Compound & System & Functional & Remark & Result \\
\hline
slab of Si(110) whose top-layer atoms are each capped with one H & etch step (*Si)(*SiH)2SiH + NH3(g) → (*SiH)2SiH(NH2) + *SiH (NH3 breaking the Si-Si back bond), 1.25 nm² slab model & HSE06-D3(BJ)//r2SCAN+rVV10 & r2SCAN+rVV10 missed its lab check on barriers & barrier height ΔE‡ above the adsorbed pre-reaction complex 1.20 eV; E(TS) − E(separated reactants) 1.06 eV; energy barrier for the reverse reaction 0.74 eV; overall activation barrier ΔE‡ (largest uphill difference between any state and a subsequent one) 1.20 eV \\
bare Ge(100) slab with p(2×2) buckled dimer rows & etch step (*Ge)2(*GeF)GeF → (*Ge)2GeF2 + *Ge (F moving from its neighbour; once the site has reacted with 1 F2), A = 1.28 nm² per surface cell & RPBE//r2SCAN+rVV10 & r2SCAN+rVV10 missed its lab check on barriers & forward activation energy 1.34 eV; energy barrier for the back reaction 0.19 eV \\
a-SiO2 with 4.1 surface OH sites per nm² & etch step (*O)SiF3 + H2S(g) → *OH + SiF3(SH)(g) (H2S breaking the last Si-O back bond; once the site has reacted with 2 HF), initial d(Si-F) = 1.56, 1.57, 1.57 Å and d(Si-O) = 1.60 Å at the reacting Si, 1.60 Å bond broken, cell area 1.45 nm² & HSE06-D3(BJ)//r2SCAN+rVV10 & r2SCAN+rVV10 missed its lab check on barriers; one patch of a glass that a learned potential made; one site of one small amorphous model; the surface is metastable, as it has a lower form & barrier height ΔE‡ above the adsorbed pre-reaction complex 1.57 eV; E(TS) − E(separated reactants) 1.12 eV; reverse barrier height measured from the adsorbed product state 0.76 eV \\
clean Si(001)-2x1 & reaction SbH3(g) → SbH2* + H* (dissociative adsorption) at the two atoms of one dimer (bare Ge and bare Ge), lateral cell area of 2.36 nm² & rev-vdW-DF2//r2SCAN+rVV10 & r2SCAN+rVV10 missed its lab check on barriers; a barrierless path may exist & ΔE‡ (from the adsorbed state) 0.67 eV; apparent activation energy (TS relative to the separated reactants) -0.10 eV; activation energy for the back reaction 1.65 eV \\
pristine InAs(110) surface & reaction MoO2Cl2 → MoO2Cl* + Cl* (dissociative adsorption), lateral cell area of 1.57 nm² & r2SCAN+rVV10 & this method missed its lab check on barriers & ΔE‡ (from the adsorbed state) 0.17 eV; apparent activation energy (TS relative to the separated reactants) -1.23 eV; activation energy for the back reaction 0.52 eV \\
amorphous Si3N4 film surface with NH2 and NH site densities of 4.3 and 4.3 nm⁻², respectively & reaction NH2* + aniline → NHPh* + NH3, slab cell with a surface area of 1.16 nm² & ωB97M-V//r2SCAN+rVV10 & r2SCAN+rVV10 missed its lab check on barriers; its edge-sharing tetrahedra may be unusually reactive; one patch of a glass that a learned potential made; the adsorbed and transition states count from slightly different forms of the surface; the slab has a lower form & barrier height measured from the adsorbed state 1.95 eV \\
hydroxylated monoclinic HfO2(-111) with 2.3 terminal and 2.3 bridging OH/nm² & reaction OH* + aniline → NHPh* + H2O (surface group's replacement), lateral cell area of 1.31 nm² & r2SCAN+rVV10 & not checked against measurements; a higher saddle may lie on the way; the barrier may be largely the molecule's release from another site & ΔE‡ (from the adsorbed state) 1.06 eV; apparent activation energy (TS relative to the separated reactants) -0.52 eV; activation energy of the reverse reaction starting from the adsorbed products 0.48 eV; overall reaction barrier, maximum energy rise from any state to a subsequent state, including product desorption 1.77 eV \\
(0001)-oriented LaF3 surface & ligand transfer F* + Hhfac → hfac* + HF, which hands hfac to a top La atom (originally bonded to 9 F), A = 1.33 nm² per surface cell & ωB97M-V//r2SCAN+rVV10 & r2SCAN+rVV10 missed its lab check on barriers; the barrier may be largely the molecule's release from another site; the saddle may be that of another motion & barrier height measured from the adsorbed state 0.85 eV; energy of the transition state relative to the isolated reactants -0.42 eV; Ea,rev (from the adsorbed products) 0.00 eV \\